Computed values

crystal & symmetry & functional & DOS near E_F (about ±0.2 eV) [states/eV per atom] \\
\hline
ZnCuTe₂ & Pmc2₁ & DFT-PBE & 0.579 \\
NiCoOsSi₆ & P3m1 & DFT-PBE & 0.358 \\